Calculated properties

Li4Sc3PuS8 (No. 166) was studied in r²SCAN, where its saturation magnetic polarisation Js equals 0.19 T.
CuMnIn2Te4 (I-42m) was studied in r²SCAN+rVV10, where its saturation magnetic polarisation Js equals 0.19 T and its spin polarization at the Fermi level equals -72 %.
Within r²SCAN, CaRu2P2 (No. 139) is found to have a principal EFG component Vzz at the Ca site of -1.86 ×10²¹ V/m², a quadrupole asymmetry parameter for calcium of 0.00, a magnitude of the Ca quadrupole coupling constant of 1.83 MHz, a max. NQR freq. (Ca) of 0.393 MHz, a principal EFG component Vzz at the Ru site of 2.55 ×10²¹ V/m² and a quadrupole asymmetry parameter for ruthenium of 0.00.
Within r²SCAN+rVV10, FrAtCl4 (C2/c) is found to have an occupation n_6p per At atom of 3.8, an occupation n_3p per Cl atom of 5.5 and an occupied Cl 3p band centre relative to the VBM of -1.91 eV.
Sr2SnSe5 (No. 18) was studied in r²SCAN+rVV10, where its electron DOS mass mde equals 0.45 m0, its effective density of states at the conduction band edge at room temperature equals 7.5e+18 per cm³, its ΔE to next CB equals 0.07 eV, its hole effective mass equals 4.7 m0, its m*_DOS,h equals 4.8 m0 and its NV (300 K) equals 2.6e+20 per cm³.
Nb2Co4Zn3 (No. 12) was studied in r²SCAN, where its ħω_p equals 1.64 eV, its Fermi velocity vF (rms) equals 2.05 ×10⁵ m/s, its ρ0λ product equals 42.6 ×10⁻¹⁶ Ω m², its lowest plasma frequency ωp equals 1.36 eV, its largest principal plasma frequency equals 1.83 eV and its product of bulk resistivity and mean free path (ρ0λ) along the optimal axis equals 34.7 ×10⁻¹⁶ Ω m².
Within HSE06, Au3Ga2Te4 (No. 15) is found to have a calculated band gap of 0.00 eV.
SrMg4AgZn2 (No. 166) was studied in r²SCAN, where its bare intraband plasma frequency ħω_p equals 5.42 eV, its minimum unscreened plasma energy over polarizations equals 3.48 eV, its lowest plasmon energy ħω_pl equals 9.98 eV, its −Re(ε)/Im(ε) at a wavelength of 633 nm equals 1.0, its solar-weighted absorptance of an optically thick sample equals 24 % and its visible light transmittance of a 10 nm film equals 24 %.
NbMnB (P-62m) was studied in r²SCAN, where its average Bader volume per Nb atom equals 11.9 Å3, its average Bader volume per Mn atom equals 10.8 Å3 and its average Bader volume per B atom equals 10.3 Å3.
MgZrCo (Cmcm) was studied in r²SCAN, where its density of states at the Fermi energy equals 0.62 per eV per atom.
Within r²SCAN+rVV10, CaMg5Bi4 (No. 164) is found to have an E_hull of 1 meV per atom, an energy of cohesion of 2.65 eV atom⁻¹, a volumetric mass density of 5.78 g/cm3 and a heat of formation with spin-orbit effects included of -0.475 eV atom⁻¹.
MnPd8Al2 (No. 12) was studied in r²SCAN, where its Pd–Al nearest-neighbor distance equals 2.49 Å and its Mn–Pd nearest-neighbor distance equals 2.58 Å.
Within r²SCAN, ScPd3Ga (No. 63) is found to have an interband ε2 at 3 eV of 11 and an interband ε2 at 5 eV of 7.8.
Y8Sb3Te4 (No. 12) was studied in r²SCAN+rVV10, where its partial DOS of Y 4d states at EF per eV and Y atom equals 0.71, its partial DOS of Sb 5s states at EF per eV and Sb atom equals 0.004, its partial DOS of Sb 5p states at EF per eV and Sb atom equals 0.094, its partial DOS of Te 5s states at EF per eV and Te atom equals 0.004 and its partial DOS of Te 5p states at EF per eV and Te atom equals 0.067.
Within r²SCAN, Na2Bi(AsO4)(CO3) (No. 11) is found to have a mean Bader charge on sodium atoms of 0.91 e, a mean Bader charge on bismuth atoms of 2.00 e, a mean Bader charge on carbon atoms of 2.34 e, a mean Bader charge on arsenic atoms of 2.79 e and a mean Bader charge on oxygen atoms of -1.28 e.
Sr2Pd3GaSn4 (No. 115) was studied in r²SCAN, where its ħω_p equals 4.77 eV, its Fermi velocity vF (rms) equals 7.16 ×10⁵ m/s, its ρ0λ product equals 15.9 ×10⁻¹⁶ Ω m², its lowest plasma frequency ωp equals 3.28 eV, its largest principal plasma frequency equals 5.36 eV and its product of bulk resistivity and mean free path (ρ0λ) along the optimal axis equals 12.8 ×10⁻¹⁶ Ω m².
Sc2Ni2Ge (No. 15) was studied in r²SCAN, where its density of states at the Fermi energy equals 0.59 per eV per atom.
Within r²SCAN+rVV10, C13H7ClF3NO2S (No. 2) is found to have an occupation n_2p per F atom of 5.2 and an occupied F 2p band centre relative to the VBM of -6.00 eV.
NiTiTeO6 (No. 163) was studied in r²SCAN+U, where its in-plane (ab) electron effective mass equals 0.98 m0 and its me*[001] equals 4.1 m0.
SrAu5In (No. 119) was studied in r²SCAN, where its magnitude of the In quadrupole coupling constant equals 127 MHz and its max. NQR freq. (In) equals 21.1 MHz.
vacancy-ordered double perovskite Rb2MoBr6 was studied in r²SCAN+U+rVV10, where its mean Bader charge on rubidium atoms equals 0.87 e, its mean Bader charge on molybdenum atoms equals 1.73 e and its mean Bader charge on bromine atoms equals -0.58 e.
Ti4Ga2CN (No. 164) was studied in r²SCAN, where its mean Bader charge on titanium atoms equals 1.49 e, its mean Bader charge on gallium atoms equals -0.98 e, its mean Bader charge on carbon atoms equals -2.06 e and its mean Bader charge on nitrogen atoms equals -1.92 e.
K2TiSi6O15 (Cc) was studied in r²SCAN, where its energy separation ΔE to the next valence band equals 0.00 eV.
Ag6InSb (No. 25) was studied in r²SCAN, where its occupation n_4d per Ag atom equals 9.8, its mean energy of the filled silver 4d states measured from the Fermi level equals -5.02 eV, its occupation n_5s per In atom equals 1.4, its mean energy of the filled indium 5s states measured from the Fermi level equals -5.93 eV, its occupation n_5p per In atom equals 2.7 and its mean energy of the filled indium 5p states measured from the Fermi level equals -3.09 eV.
YCoBN (P4/nmm) was studied in r²SCAN, where its resistivity–mean free path product along the worst axis equals 39.7 ×10⁻¹⁶ Ω m².
MgPtGa2 (No. 63) was studied in r²SCAN, where its position of the reflectivity dip equals 490 nm and its reflectance at the dip equals 49 %.
TlPbMnCl5 (No. 15) was studied in r²SCAN+U+rVV10, where its magnitude of the spin contribution to the manganese magnetic moment in the presence of SOC equals 4.34 μ_B.
Within r²SCAN, Pd5AlGe (No. 123) is found to have a volume of 15.3 A^3/atom.
C6H9N3O5S (Cc) was studied in HSE06, where its calculated band gap equals 5.29 eV.
AuGeSiP3 (Cm) was studied in r²SCAN, where its partial DOS of Au 5d states at EF per eV and Au atom equals 0.051, its partial DOS of Ge 4s states at EF per eV and Ge atom equals 0.029, its partial DOS of Ge 4p states at EF per eV and Ge atom equals 0.040, its partial DOS of Si 3p states at EF per eV and Si atom equals 0.084 and its partial DOS of P 3p states at EF per eV and P atom equals 0.089.
LiCl2F8 (No. 15) was studied in r²SCAN+rVV10, where its magnetic moment equals 0.09 Bohr magnetons per atom.
ScAu3Al (No. 12) was studied in r²SCAN, where its hyperbolic window width equals 0.00 eV and its absorptive part ε2 of the interband dielectric function averaged from 800 to 2500 nm equals 32.